According to DFT-r2SCAN, a neutral Ni self-interstitial (Niᵢ) in Ni₄Ag₃In₃ [P-3m1] (supercell size: 30 atoms) has a density of states within about 0.4 eV of the Fermi level of 0.544 states/eV per atom.
According to DFT-r2SCAN, a neutral Cs vacancy in Cs2LuAgBr6 [Fm-3m] (30-atom cell, from the pure elements) has a formation energy of 5.28 eV.
According to DFT (LDA), an ultrathin sheet of CaPb₂O₂Cl₂ has an electron affinity of 3.59 eV.
According to r2SCAN+rVV10, a neutral Pd monovacancy (V_Pd) in MnPt₄PdAs [P4/mmm] (28-atom host supercell, chemical potentials taken from the elemental phases) has a formation energy of 1.68 eV.
At the DFT-r2SCAN level, Ti3FeCo2 [P4/mmm] (remark: doubtful) shows a lattice constant a of 2.986 Å, a lattice constant c of 8.953 Å, a density of 6.600 g/cm³, a mean distance to the nearest neighbour of 2.574 Å and a mean distance from Co to its 13 nearest neighbours of 2.742 Å.
At the DFT-PBEsol level, a (110) film of MnNi2Al3 (about 8 Å thick, with Ga for the outermost Al) shows a work function of 4.81 eV.
At the DFT-HSE06 level, TaGaOBr₃Cl [P1] (remark: doubtful: it includes the strain energy of another functional's geometry) shows an energy of mixing from TaGaOCl4 and TaGaOBr4 in the C2 structure of -0.728 meV/atom.
According to PET-OMat-S (machine-learned potential), a neutral Ge monovacancy (V_Ge) in SrNiSn₂Ge [I4mm] (25-atom host supercell, chemical potentials taken from the elemental phases) has a formation energy of 1.23 eV.
At the DFT-r2SCAN level, Co₂Pt₅Ni₃ [C2/m] shows a volume of 13.2 Å³/atom.
At the DFT-HSE06 level, the (110) facet of ScInMnSe₃ [Cmcm] (film thickness 11.1 Å) (remark: not the ground state) shows an ionization energy of 4.81 eV.
According to mBEEF, a neutral Se monovacancy (V_Se) (site 1 of 2) in Cu₂ZnSiSe₃Te [Cm] (32-atom host supercell, chemical potentials taken from the elemental phases) (remark: doubtful: it includes the strain energy of another functional's geometry) has a formation energy of 2.54 eV.
At the r2SCAN+D3(BJ) level, P on the Te site (P_Te) (site 1 of 4) in MgBeCd₂Te₄ [P1] (1 in every 16 substituted) shows a calculated widest gap near the Fermi level of 1.953 eV and a calculated gap between filled and empty levels of 0.000 eV.
At the PET-OMAD-S (machine-learned potential) level, a neutral Ag-on-In antisite (site 2 of 2) in Ti12AgIn3 [P4/mmm] (32-atom cell, from the pure elements) shows a formation energy of 0.96 eV.
At the DFT-PBEsol level, Ti₄Co₅Ag [P4/mmm] shows an elastic constant C33 of 273.8 GPa, an elastic constant C44 of 65.92 GPa, a Poisson's ratio (Hill average) of 0.361, a longitudinal speed of sound in a polycrystal of 5.809 km/s, a transverse speed of sound in a polycrystal of 2.707 km/s and an elastic Debye temperature of 388.4 K.
At the DFT (LDA) level, a neutral Ni monovacancy (V_Ni) (next to 4 Si) in PtNi₃Si₅ [P3m1] (supercell size: 36 atoms) shows a density of states within about 0.4 eV of the Fermi level of 0.292 states/eV per atom.
At the DFT-r2SCAN level, Zn on the Al site (Zn_Al) (site 1 of 2) in Cu₅Al [P3m1] (Zn doping level: 25%) shows a density of states within about 0.4 eV of the Fermi level of 0.295 states/eV per atom.
According to DFT-PBEsol, Sb substituting for Si in Heusler MnCo2Si [Fm-3m] (1 in 8) has a substitution energy of 2.02 eV.
According to PET-OMat-S (machine-learned potential), the (100) facet of Cu₈Ge [I4/mmm] (film thickness 15.3 Å) has a surface energy of 1.55 J/m2.
At the SevenNet-l3i5 (machine-learned potential) level, Pb on the Ta site (Pb_Ta) in Ta₂NbN₃ [P6₃/mmc] (1 in every 16 substituted) shows a substitution energy of 5.19 eV.
At the DFT (LDA) level, Pb on the In site (Pb_In) in Mg₂RuIn [P6₃/mmc] (1 in every 8 substituted) shows a density of states within about 0.4 eV of the Fermi level of 0.557 states/eV per atom.
At the DFT-r2SCAN level, Ni substituting for Ag (site 1 of 3) in PdAu2Ag5 [Pbam] (5% Ni) shows a density of states within about 0.4 eV of the Fermi level of 0.326 states/eV per atom.
According to r2SCAN+D3(BJ), Ti substituting for Zr in ZrRuI6 [P31m] (1 in 6) has a lattice constant a of 7.175 Å, a lattice constant c of 6.481 Å, a mean distance from the doped site to its 7 nearest neighbours of 2.773 Å and a change in volume per atom of -0.819 %.
According to r2SCAN+D3(BJ), a neutral C interstitial in Zr3TaS8 [R-3m] (24-atom cell, from the pure elements) has a formation energy of 2.27 eV.
According to DFT-r2SCAN, the (111) surface of RuIr3 [Pm-3m] (11.0 Å film) has a surface energy of 2.63 J/m2.
According to MACE-MPA-0 (machine-learned potential), S substituting for Br (4-fold site) in CsAg2Br3 [Cmcm] (1 in 12) has a substitution energy of 1.37 eV.
At the DFT-HSE06 level, the (100) facet of RhCoP [P4/nmm] (film thickness 19.2 Å) (remark: doubtful: it includes the strain energy of another functional's geometry) shows a surface energy of 2.23 J/m2.
According to BEEF-vdW, the (100) facet of NbNi₈ [I4/mmm] (film thickness 15.0 Å) has a work function of 4.96 eV.
At the DFT-r2SCAN level, the (100) facet of BaAu₂GaAl [P4/nmm] (film thickness 6.9 Å) shows a mean distance to the nearest neighbour of 2.765 Å, a distance between the film's outermost nuclei of 4.999 Å and a shortest distance between two atoms of 2.500 Å.
At the LAK level, IrAl₃ [P6₃/mmc] shows a density of states within about 0.4 eV of the Fermi level of 0.194 states/eV per atom.
At the rev-vdW-DF2 level, a slab cut parallel to the (11-20) plane of SrAlSiH (about 8 Å thick, with bromine in place of the outermost hydrogen) shows an ionization energy of 4.57 eV.
At the DFT-HSE06 level, the (110) surface of Ga2PBi [I-42d] (6.2 Å film) shows an electron affinity of 4.40 eV.
According to DFT (LDA), a neutral Cs vacancy in Cs2TiSb2 [Ibam] (30-atom cell) has a calculated gap between filled and empty levels of 0.000 eV.